Computed values

Crystal; Space group; System; Theory; Result
Au₄Pd; Immm; -; r²SCAN+rVV10; electronic density of states near the Fermi level (within about 0.4 eV) 0.329 states/eV per atom
FeCu₃Se₂S₂; Cmm2; 1/1 superlattice; DFT (LDA); "electronic density of states near the Fermi level (within about 0.4 eV) 0.499 states/eV per atom; spin polarization around the Fermi energy 41.23 %; largest local magnetic moment (spin contribution) 2.351 μB; magnetocrystalline anisotropy energy (MAE, easy axis positive) 0.103 meV per atom; MCA energy density (+ easy axis, − easy plane) 0.909 MJ/m³; orbital part of the moment on the most strongly magnetic element 0.056 μB"